Calculated properties

Q: What does r²SCAN give for V_Cd^0 (next to 1 S and 3 Se) in ordered Cd0.5Hg0.5S0.25Se0.75 (space group Pm) (32-site supercell, all Δμ = 0 relative to the elemental phases)?
A: The defect formation enthalpy ΔHf is 3.50 eV.

Task: estimate the r²SCAN result for Sb_i^0 in ordered AlP0.75As0.125Sb0.125 (space group Amm2) (32-site supercell, all Δμ = 0 relative to the elemental phases) (remark: doubtful: the cell, or its vacuum, may be too small for this result).
Answer: defect formation enthalpy ΔHf 4.34 eV

Task: estimate the r²SCAN+rVV10 result for Fe_Ga^0 in Fe6IrGa (space group R-3m) (32-site supercell, all Δμ = 0 relative to the elemental phases).
Answer: defect formation enthalpy ΔHf 0.03 eV

Task: estimate the r²SCAN result for V_Sn^0 in ZrCu2Sn (space group P63/mmc) (32-site supercell, all Δμ = 0 relative to the elemental phases).
Answer: defect formation enthalpy ΔHf 2.19 eV

Task: estimate the PBEsol+D3(BJ) result for Cd_Mg^0 in MgCd2SnO4 (space group Amm2) (32-site supercell, all Δμ = 0 relative to the elemental phases) (remark: doubtful: it includes the strain energy of another functional's geometry).
Answer: defect formation enthalpy ΔHf 3.43 eV

Task: estimate the PET-MAD-S 1.6 (machine-learned potential) result for V_Al^0 (next to 6 Al, 3 Nb and 3 Zr) in Zr3NbAl2C2 (space group P3m1) (32-site supercell, all Δμ = 0 relative to the elemental phases).
Answer: defect formation enthalpy ΔHf 2.88 eV

Task: estimate the HSE06+D3(BJ) result for a neutral Mo-on-Ta antisite (site 2 of 3) in Ta3MoS7Se (space group R3m) (36-atom cell, from the pure elements) (remark: doubtful: it includes the strain energy of another functional's geometry).
Answer: defect formation enthalpy ΔHf 0.95 eV

Task: estimate the PBEsol result for Si_Te^0 in BaAg2SiSe2Te2 (space group C2) (32-site supercell, all Δμ = 0 relative to the elemental phases).
Answer: defect formation enthalpy ΔHf 1.80 eV

Q: What does OFR2 give for Al_Ge^0 in Ca3ZnAl3Ge2 (space group P-62m) (27-site supercell, all Δμ = 0 relative to the elemental phases) (remark: doubtful: it includes the strain energy of another functional's geometry)?
A: The defect formation enthalpy ΔHf is 1.00 eV.

Task: estimate the r²SCAN result for V_Se^0 (5-fold site) in SrLaAgSe3 (space group Cmcm) (36-site supercell, all Δμ = 0 relative to the elemental phases).
Answer: defect formation enthalpy ΔHf 3.45 eV

Q: What does r²SCAN+D3(BJ) give for V_Ir^0 in MgIr2O6 (space group P42/mnm) (36-site supercell, all Δμ = 0 relative to the elemental phases)?
A: The defect formation enthalpy ΔHf is 6.19 eV.

Q: What does r²SCAN give for V_Sc^0 in Mg2ScZn (space group F-43m) (32-site supercell, all Δμ = 0 relative to the elemental phases) (remark: doubtful)?
A: The defect formation enthalpy ΔHf is -0.30 eV.

Q: What does GAM give for V_Mo^0 in MoCo2Al (space group P4/mmm) (32-site supercell, all Δμ = 0 relative to the elemental phases) (remark: doubtful: it includes the strain energy of another functional's geometry)?
A: The defect formation enthalpy ΔHf is 4.02 eV.

Task: estimate the r²SCAN result for P_i^0 in BaPdP (space group P213) (24-site supercell, all Δμ = 0 relative to the elemental phases).
Answer: defect formation enthalpy ΔHf 1.43 eV

Task: estimate the PBEsol result for V_Te^0 in LiCu3TiTe4 (space group P-43m) (36-site supercell, all Δμ = 0 relative to the elemental phases).
Answer: defect formation enthalpy ΔHf 3.49 eV

Task: estimate the LDA result for V_Ca^0 (14-fold site) in Ca3Ni2Ga3 (space group P-1) (32-site supercell, all Δμ = 0 relative to the elemental phases) (remark: doubtful: it includes the strain energy of another functional's geometry).
Answer: defect formation enthalpy ΔHf 2.70 eV